Calculated properties

According to RPBE, Cs2FBr (Fm-3m, no. 225) has a mean electron mass of 0.52 m_e.
At the r2SCAN level, CuAlSe2 (copper aluminum diselenide) (R-3m, no. 166) shows a mean electron mass of 0.35 m_e.